DFT results

- InGaO3 (R-3), (0001) surface, 14.3 Å film: DFT-r2SCAN surface energy σ 1.34 J/m2
- chalcopyrite ZnSnSb2, (110) face, 6.7 Å film: MACE-MPA-0 (machine-learned potential) surface energy σ 0.38 J/m2
- YTaC2 (R-3m), (11-20) face, 4.9 Å film: PET-OMat-S (machine-learned potential) surface energy σ 2.58 J/m2
- TlGaTe2 (I4/mcm), (101) surface, 10.5 Å film: DFT-PBE (remark: doubtful: it includes the strain energy of another functional's geometry) surface energy σ 0.27 J/m2
- InGaBi2 (P4_2/nmc), (001) face, 9.9 Å film: DFT-PBE surface energy σ 0.19 J/m2
- ZrO2 (Pca21), (010) surface, 15.3 Å film: DFT (LDA) (remark: doubtful: it includes the strain energy of another functional's geometry) surface energy σ 2.03 J/m2; vs measured: ZrO2 (monoclinic, P21/c): mean surface energy = 1.9 J/m² (surface enthalpy, derived from experimental data)
- BaSi2 (P6/mmm), (11-20) face, 6.1 Å film: PET-OMAD-S (machine-learned potential) surface energy σ 0.52 J/m2
- NaBiSSe (R3m), (11-20) face, 4.1 Å film: AM05 surface energy σ 0.30 J/m2
- PbBi (P2_1/m), (010) face, 4.5 Å film: PET-OMAD-S (machine-learned potential) (remark: doubtful) surface energy σ 0.29 J/m2
- AlN (Fm-3m), (110) face, 7.2 Å film: DFT-PBE surface energy σ 3.36 J/m2
- LaBiS3 (P3m1), (11-20) face, 6.9 Å film: MACE-MPA-0 (machine-learned potential) surface energy σ 0.26 J/m2
- PtPdSe2S2 (P21/c), (001) surface, 8.4 Å film: DFT (LDA) surface energy σ 0.72 J/m2